Simulation summary

orthorhombic LiMgCu$_{12}$Al$_2$ [Imm2, orthorhombic] was studied in PET-OMAD-S (machine-learned potential), where its G$_{VRH}$ equals 51.59 GPa, its E$_{VRH}$ equals 135.6 GPa, its Γ-point frequency of the computational cell's topmost phonon branch equals 443.0 cm-1, its ΔH$_{mix}$ relative to MgCu$_6$Al (P$\bar{6}$m2) and LiCu$_6$Al (P$\bar{6}$m2) equals 0.562 meV atom⁻¹, its Hill-averaged Poisson ratio equals 0.315 and its longitudinal sound velocity v$_l$ (polycrystalline) equals 5.107 km s⁻¹. Li2AlGaTe4 [I-4] was studied in PET-MAD-S 1.6 (machine-learned potential), where its G$_{VRH}$ equals 14.24 GPa, its E$_{VRH}$ equals 36.62 GPa, its Γ-point frequency of the computational cell's topmost phonon branch equals 326.9 cm-1, its Hill-averaged Poisson ratio equals 0.286, its longitudinal sound velocity v$_l$ (polycrystalline) equals 3.325 km s⁻¹ and its polycrystalline shear wave velocity equals 1.821 km s⁻¹. Within PBEsol, Ru3Ga [P63/mmc] (remark: doubtful: the cell is unstable against strain in DFT) is found to have a G$_{VRH}$ of 26.03 GPa, an E$_{VRH}$ of 75.70 GPa, an elastic modulus C$_{11}$ of 307.6 GPa, an elastic modulus C$_{12}$ of 295.7 GPa, an elastic modulus C$_{13}$ of 206.1 GPa and an elastic modulus C$_{33}$ of 432.6 GPa. Within MACE-MPA-0 (machine-learned potential), monoclinic ordered Al$_{1.5}$Ga$_{0.5}$TiO$_5$ [Cm, monoclinic] is found to have a G$_{VRH}$ of 81.32 GPa, an E$_{VRH}$ of 210.0 GPa, a Γ-point frequency of the computational cell's topmost phonon branch of 844.4 cm-1, a ΔH$_{mix}$ relative to Al$_2$TiO$_5$ (Cmcm) and Ga$_2$TiO$_5$ (Cmcm) of 4.313 meV atom⁻¹, a Hill-averaged Poisson ratio of 0.291 and a longitudinal sound velocity v$_l$ (polycrystalline) of 8.387 km s⁻¹. Within MACE-MPA-0 (machine-learned potential), hexagonal Zr$_3$Ir$_2$RhAl$_3$ [P$\bar{6}$2m, hexagonal] is found to have a G$_{VRH}$ of 45.97 GPa, an E$_{VRH}$ of 125.8 GPa, an elastic modulus C$_{11}$ of 235.7 GPa, an elastic modulus C$_{12}$ of 116.8 GPa, an elastic modulus C$_{13}$ of 152.3 GPa and an elastic modulus C$_{33}$ of 155.9 GPa. triclinic Ca$_2$Mg$_3$ZnIn [P$\bar{1}$, triclinic] was studied in PET-MAD-S 1.6 (machine-learned potential), where its G$_{VRH}$ equals 19.13 GPa, its E$_{VRH}$ equals 48.34 GPa, its Γ-point frequency of the computational cell's topmost phonon branch equals 270.6 cm-1, its ΔH$_{mix}$ relative to Ca$_2$Mg$_3$Zn$_2$ (C2/m) and Ca$_2$Mg$_3$In$_2$ (C2/m) equals 9.879 meV atom⁻¹, its Hill-averaged Poisson ratio equals 0.263 and its longitudinal sound velocity v$_l$ (polycrystalline) equals 4.403 km s⁻¹. Within PET-OMat-S (machine-learned potential), Ag9Cu [Pmmm] is found to have a G$_{VRH}$ of 20.60 GPa, an E$_{VRH}$ of 57.38 GPa, a Hill-averaged Poisson ratio of 0.393, a longitudinal sound velocity v$_l$ (polycrystalline) of 3.425 km s⁻¹, a polycrystalline shear wave velocity of 1.439 km s⁻¹ and a Debye temperature Θ$_D$ from the average sound velocity of 187.4 K. Within PBEsol, cubic WS$_3$ (tungsten trisulfide) [Pm$\bar{3}$m, cubic] is found to have a G$_{VRH}$ of 43.30 GPa, an E$_{VRH}$ of 113.9 GPa, an elastic modulus C$_{11}$ of 238.4 GPa, an elastic modulus C$_{12}$ of 35.14 GPa, an elastic modulus C$_{44}$ of 22.38 GPa and a Hill-averaged Poisson ratio of 0.316. Within GAM, trigonal In$_3$AlGa$_2$As$_3$Sb$_3$ [P31m, trigonal] is found to have a G$_{VRH}$ of 25.91 GPa, an E$_{VRH}$ of 63.89 GPa, a Γ-point frequency of the computational cell's topmost phonon branch of 293.2 cm-1, a ΔH$_{mix}$ relative to InGaAsSb (P3m1) and InAlAsSb (P3m1) of 0.290 meV atom⁻¹, a Hill-averaged Poisson ratio of 0.233 and an empirically estimated Vickers hardness of 3.913 GPa. Within PET-OMat-S (machine-learned potential), hexagonal LaPdSi [P6$_3$/mmc, hexagonal] is found to have a G$_{VRH}$ of 22.70 GPa, an E$_{VRH}$ of 62.54 GPa, an elastic modulus C$_{11}$ of 136.2 GPa, an elastic modulus C$_{12}$ of 98.69 GPa, an elastic modulus C$_{13}$ of 53.25 GPa and an elastic modulus C$_{33}$ of 106.1 GPa. Within PET-OMat-S (machine-learned potential), orthorhombic Ti$_6$WIr$_5$ [Cmmm, orthorhombic] is found to have a G$_{VRH}$ of 59.77 GPa, an E$_{VRH}$ of 164.0 GPa, a Hill-averaged Poisson ratio of 0.371, a longitudinal sound velocity v$_l$ (polycrystalline) of 4.730 km s⁻¹, a polycrystalline shear wave velocity of 2.138 km s⁻¹ and a Debye temperature Θ$_D$ from the average sound velocity of 290.1 K. Within PET-OMat-S (machine-learned potential), monoclinic Y$_3$Ag$_2$Si$_4$ [C2/m, monoclinic] is found to have a G$_{VRH}$ of 46.94 GPa, an E$_{VRH}$ of 118.9 GPa, a Hill-averaged Poisson ratio of 0.266, a longitudinal sound velocity v$_l$ (polycrystalline) of 5.212 km s⁻¹, a polycrystalline shear wave velocity of 2.942 km s⁻¹ and a Debye temperature Θ$_D$ from the average sound velocity of 357.5 K. Within SevenNet-l3i5 (machine-learned potential), tetragonal La$_3$Cu [P4/mmm, tetragonal] (remark: doubtful: it relaxed to a cell whose proportions differ from the given one's by over 8%) is found to have a G$_{VRH}$ of 8.49 GPa, an E$_{VRH}$ of 23.56 GPa, an elastic modulus C$_{11}$ of 54.58 GPa, an elastic modulus C$_{12}$ of 23.18 GPa, an elastic modulus C$_{13}$ of 27.54 GPa and an elastic modulus C$_{33}$ of 49.17 GPa. tetragonal TaTi$_3$Mo$_2$ [P4/mmm, tetragonal] was studied in MACE-MPA-0 (machine-learned potential), where its G$_{VRH}$ equals 34.28 GPa, its E$_{VRH}$ equals 94.62 GPa, its elastic modulus C$_{11}$ equals 218.8 GPa, its elastic modulus C$_{12}$ equals 89.90 GPa, its elastic modulus C$_{13}$ equals 90.19 GPa and its elastic modulus C$_{33}$ equals 205.3 GPa. tetragonal AgSn$_4$Se$_5$ [I4/m, tetragonal] was studied in PET-OMAD-S (machine-learned potential), where its G$_{VRH}$ equals 18.46 GPa, its E$_{VRH}$ equals 49.77 GPa, its elastic modulus C$_{11}$ equals 96.20 GPa, its elastic modulus C$_{12}$ equals 40.48 GPa, its elastic modulus C$_{13}$ equals 24.49 GPa and its elastic modulus C$_{33}$ equals 118.6 GPa. Within PET-OMat-S (machine-learned potential), orthorhombic AgHg$_2$GaSe$_4$ [Ama2, orthorhombic] is found to have a G$_{VRH}$ of 15.64 GPa, an E$_{VRH}$ of 42.01 GPa, a Γ-point frequency of the computational cell's topmost phonon branch of 236.9 cm-1, a Hill-averaged Poisson ratio of 0.344, a longitudinal sound velocity v$_l$ (polycrystalline) of 3.157 km s⁻¹ and a polycrystalline shear wave velocity of 1.542 km s⁻¹.